Simulation summary

[r2SCAN] YTi2N3 [P-3m1]: E_f = -1.9 eV atom⁻¹
[RPA@r²SCAN] KBeSb [No. 187]: E_f = -0.4 eV atom⁻¹
[PBEsol] Al2Ga2GeAs2Se [No. 5]: E_f = -0.3 eV atom⁻¹
[mBEEF] LiHf2N3 [P-3m1]: E_f = -1.7 eV atom⁻¹
[WC] CuSiAsS [No. 160] (remark: doubtful: it includes the strain energy of another functional's geometry): E_f = -0.3 eV atom⁻¹
[RPA@PBEsol] MnFePdGa [No. 216] (remark: doubtful: it includes the strain energy of another functional's geometry): E_f = -0.2 eV atom⁻¹
[MS2] LaAu2Si2 [No. 139] (remark: doubtful: it includes the strain energy of another functional's geometry): E_f = -0.6 eV atom⁻¹
[r²SCAN+SOC] Ag4Si [No. 65]: E_f = 0.2 eV atom⁻¹
[OFR2] Hf2Ti2CN3 [No. 47] (remark: doubtful: it includes the strain energy of another functional's geometry): E_f = -1.8 eV atom⁻¹
[PET-OMAD-S (machine-learned potential)] Al2RuPd [No. 225]: E_f = -0.8 eV atom⁻¹
[r2SCAN] ordered K0.5Na0.5ZnAs [No. 164]: E_f = -0.6 eV atom⁻¹
[HSE06] ordered Ba0.5Sr0.5Ag2S2 [No. 12]: E_f = -1.0 eV atom⁻¹
[r2SCAN] ordered Cd0.8Zn0.2S0.4Se0.6 [No. 44]: E_f = -0.8 eV atom⁻¹
[AM05] YGaAs2 [No. 115]: E_f = -0.5 eV atom⁻¹
[PBEsol] LaTiNi2Ge2 [No. 164]: E_f = -0.8 eV atom⁻¹
[PBEsol] Y3PdAl5 [No. 189]: E_f = -0.7 eV atom⁻¹
[r2SCAN] In2Sn2IBr5 [Cm]: E_f = -0.9 eV atom⁻¹
[HSE06] Ta4Pd5Au [No. 65]: E_f = -0.3 eV atom⁻¹
[r²SCAN+rVV10] Ti3RePt2 [P4/mmm]: E_f = -0.8 eV atom⁻¹
[r²SCAN+rVV10] cubic spinel Zn2GeO4 [No. 227]: E_f = -1.8 eV atom⁻¹
[PBEsol] Sc2TiGeN [P4/mmm]: E_f = -1.2 eV atom⁻¹
[HSE06] TaTiCN [No. 44] (remark: doubtful: it includes the strain energy of another functional's geometry): E_f = -0.8 eV atom⁻¹
[r2SCAN] ScNbO4 [No. 12]: E_f = -3.3 eV atom⁻¹
[HSE06] Ba4CaTe5 [I4/mmm]: E_f = -2.0 eV atom⁻¹
[optB88-vdW] C40 TaGe2 [P6422]: E_f = -0.1 eV atom⁻¹
[LDA] ZrCuInAl [No. 47]: E_f = -0.4 eV atom⁻¹
[r2SCAN] Ti2InN [No. 166]: E_f = -1.2 eV atom⁻¹
[r2SCAN] TaNb3AsP3 [Cm]: E_f = -1.0 eV atom⁻¹
[rMS-RPBEl] HfGeO4 [No. 31] (remark: doubtful: it includes the strain energy of another functional's geometry): E_f = -2.4 eV atom⁻¹
[MACE-MPA-0 (machine-learned potential)] Hf2MoPt [Fm-3m]: E_f = -0.6 eV atom⁻¹
[HSE06] Na2PdF6 [No. 164]: E_f = -2.1 eV atom⁻¹
[r2SCAN] SrZrO3 [No. 167]: E_f = -3.6 eV atom⁻¹ [experimental value: SrZrO3 (Pnma): formation enthalpy -1778.2 kJ/mol (298 K)]